Computed values

tetragonal V₂TaZrGe₂ (No. 99) by PET-OMat-S (machine-learned potential) => shear modulus (VRH average) 51.66 GPa, E_VRH 140.3 GPa, elastic tensor component C11 197.2 GPa, elastic tensor component C12 191.7 GPa, elastic tensor component C13 96.93 GPa, elastic tensor component C33 317.4 GPa
tetragonal AgGaS₂ (silver gallium disulfide) (No. 115) by DFT (PBEsol) => shear modulus (VRH average) 22.80 GPa, E_VRH 61.89 GPa, elastic tensor component C11 109.9 GPa, elastic tensor component C12 37.90 GPa, elastic tensor component C13 63.72 GPa, elastic tensor component C33 105.4 GPa; vs measured: AgGaS2 (I-42d): shear modulus = 19 GPa, Young's modulus = 52 GPa
tetragonal AgCeOS (No. 129) by MACE-MPA-0 (machine-learned potential) => shear modulus (VRH average) 41.04 GPa, E_VRH 104.8 GPa, elastic tensor component C11 142.4 GPa, elastic tensor component C12 52.60 GPa, elastic tensor component C13 55.54 GPa, elastic tensor component C33 99.40 GPa
BaSrAt4 (P-3m1), 1 + 1 superlattice by PET-MAD-S 1.6+D3(BJ) (machine-learned potential) => shear modulus (VRH average) 4.71 GPa, E_VRH 12.35 GPa, elastic tensor component C11 17.41 GPa, elastic tensor component C12 6.27 GPa, elastic tensor component C13 8.71 GPa, elastic tensor component C33 15.69 GPa
orthorhombic FeMn₅ (No. 65) by MEAM (force field) => shear modulus (VRH average) 41.49 GPa, E_VRH 113.3 GPa, maximum zone-centre vibrational frequency of the computational cell 201.9 cm-1, ν (Hill average) 0.366, aggregate compressional wave velocity V_P 5.152 km s⁻¹, polycrystalline shear wave velocity 2.368 km s⁻¹
tetragonal Al₂ZnAg₂Cu₂Mn (No. 123), 2 + 2 superlattice by PET-OMat-S (machine-learned potential) => shear modulus (VRH average) 31.22 GPa, E_VRH 85.15 GPa, elastic tensor component C11 163.6 GPa, elastic tensor component C12 52.76 GPa, elastic tensor component C13 99.58 GPa, elastic tensor component C33 109.1 GPa
tetragonal SnZrSe₄ (No. 82) by PET-OMat-S (machine-learned potential) (remark: doubtful: it relaxed to a cell whose proportions differ from the given one's by over 8%) => shear modulus (VRH average) 5.16 GPa, E_VRH 12.84 GPa, elastic tensor component C11 13.13 GPa, elastic tensor component C12 1.95 GPa, elastic tensor component C13 8.83 GPa, elastic tensor component C33 18.46 GPa
orthorhombic AuNi₂YLa (No. 51), 2 + 2 superlattice by PET-OMat-S (machine-learned potential) => shear modulus (VRH average) 25.42 GPa, E_VRH 68.87 GPa, ν (Hill average) 0.355, aggregate compressional wave velocity V_P 3.589 km s⁻¹, polycrystalline shear wave velocity 1.703 km s⁻¹, Debye temperature from elastic wave velocities 208.2 K
hexagonal NiPtFe₄ (No. 191) by PET-OMat-S (machine-learned potential) => shear modulus (VRH average) 89.29 GPa, E_VRH 245.8 GPa, elastic tensor component C11 500.1 GPa, elastic tensor component C12 251.3 GPa, elastic tensor component C13 232.3 GPa, elastic tensor component C33 561.1 GPa
rhombohedral SmLiTe₂ (No. 166) by SevenNet-l3i5 (machine-learned potential) => shear modulus (VRH average) 13.14 GPa, E_VRH 34.85 GPa, elastic tensor component C11 61.13 GPa, elastic tensor component C12 26.18 GPa, elastic tensor component C13 20.36 GPa, elastic tensor component C33 48.61 GPa
orthorhombic Fe₂NiCo (No. 44) by EAM (force field) => shear modulus (VRH average) 43.84 GPa, E_VRH 119.6 GPa, maximum zone-centre vibrational frequency of the computational cell 302.0 cm-1, ν (Hill average) 0.364, aggregate compressional wave velocity V_P 4.932 km s⁻¹, polycrystalline shear wave velocity 2.279 km s⁻¹
orthorhombic GaHg₂CuSe₂S₂ (No. 42), 1 + 1 superlattice by SevenNet-0 (machine-learned potential) => shear modulus (VRH average) 14.42 GPa, E_VRH 39.58 GPa, maximum zone-centre vibrational frequency of the computational cell 278.3 cm-1, ν (Hill average) 0.372, aggregate compressional wave velocity V_P 3.326 km s⁻¹, polycrystalline shear wave velocity 1.501 km s⁻¹
YLuBi2O8 (C2), 1 + 1 superlattice by SevenNet-l3i5 (machine-learned potential) => shear modulus (VRH average) 50.89 GPa, E_VRH 133.1 GPa, maximum zone-centre vibrational frequency of the computational cell 603.7 cm-1, ν (Hill average) 0.308, aggregate compressional wave velocity V_P 4.673 km s⁻¹, polycrystalline shear wave velocity 2.463 km s⁻¹
orthorhombic Cu₂Ag (No. 63) by EAM (force field) (remark: doubtful: it relaxed to a cell whose proportions differ from the given one's by over 8%) => shear modulus (VRH average) 22.28 GPa, E_VRH 62.91 GPa, maximum zone-centre vibrational frequency of the computational cell 214.2 cm-1, ν (Hill average) 0.412, aggregate compressional wave velocity V_P 4.003 km s⁻¹, polycrystalline shear wave velocity 1.549 km s⁻¹
monoclinic TlLiBr₂Cl₂ (No. 8), 1 + 1 superlattice by rev-vdW-DF2 => shear modulus (VRH average) 8.90 GPa, E_VRH 22.86 GPa, maximum zone-centre vibrational frequency of the computational cell 271.9 cm-1, ν (Hill average) 0.284
tetragonal CdSiAsP (No. 81), 2 + 2 superlattice by SevenNet-l3i5+D3(BJ) (machine-learned potential) => shear modulus (VRH average) 22.49 GPa, E_VRH 60.83 GPa, ν (Hill average) 0.352, aggregate compressional wave velocity V_P 4.639 km s⁻¹, polycrystalline shear wave velocity 2.216 km s⁻¹, Debye temperature from elastic wave velocities 263.5 K
tetragonal BSiGeAs (No. 81), 2 + 2 superlattice by PET-MAD-S 1.6 (machine-learned potential) => shear modulus (VRH average) 68.28 GPa, E_VRH 166.4 GPa, ν (Hill average) 0.219, empirical Vickers hardness estimate 10.31 GPa, aggregate compressional wave velocity V_P 6.459 km s⁻¹, polycrystalline shear wave velocity 3.876 km s⁻¹
orthorhombic ZnZrHfN (No. 38), 1 + 1 superlattice by PET-OMat-S (machine-learned potential) => shear modulus (VRH average) 83.78 GPa, E_VRH 209.0 GPa, maximum zone-centre vibrational frequency of the computational cell 542.0 cm-1, ν (Hill average) 0.247, aggregate compressional wave velocity V_P 5.159 km s⁻¹, polycrystalline shear wave velocity 2.989 km s⁻¹
orthorhombic InCuSeS (No. 25), 1 + 1 superlattice by DFT (LDA) => shear modulus (VRH average) 25.81 GPa, E_VRH 69.47 GPa, maximum zone-centre vibrational frequency of the computational cell 294.0 cm-1, ν (Hill average) 0.346, aggregate compressional wave velocity V_P 4.471 km s⁻¹, polycrystalline shear wave velocity 2.170 km s⁻¹
hexagonal Ni₆MoNb (No. 187), 1 + 1 superlattice by SevenNet-l3i5 (machine-learned potential) => shear modulus (VRH average) 35.60 GPa, E_VRH 101.3 GPa, maximum zone-centre vibrational frequency of the computational cell 251.4 cm-1, ν (Hill average) 0.423, aggregate compressional wave velocity V_P 5.373 km s⁻¹, polycrystalline shear wave velocity 1.957 km s⁻¹
tetragonal MoCoTa (No. 115), 2 + 2 superlattice by EAM (force field) => shear modulus (VRH average) 55.08 GPa, E_VRH 150.4 GPa, ν (Hill average) 0.365, aggregate compressional wave velocity V_P 4.639 km s⁻¹, polycrystalline shear wave velocity 2.139 km s⁻¹, Debye temperature from elastic wave velocities 288.1 K
NiPtSi (P4/nmm) by PET-OMat-S (machine-learned potential) => shear modulus (VRH average) 62.39 GPa, E_VRH 170.2 GPa, elastic tensor component C11 259.6 GPa, elastic tensor component C12 182.1 GPa, elastic tensor component C13 163.6 GPa, elastic tensor component C33 358.3 GPa
TaIr (P4/mmm) by PET-OMat-S (machine-learned potential) => shear modulus (VRH average) 99.83 GPa, E_VRH 265.6 GPa, elastic tensor component C11 408.1 GPa, elastic tensor component C12 171.7 GPa, elastic tensor component C13 187.6 GPa, elastic tensor component C33 441.2 GPa
Nb2Ir2SiGe (P-6m2) by PET-OMat-S (machine-learned potential) => shear modulus (VRH average) 102.3 GPa, E_VRH 267.2 GPa, elastic tensor component C11 404.5 GPa, elastic tensor component C12 235.4 GPa, elastic tensor component C13 102.7 GPa, elastic tensor component C33 395.6 GPa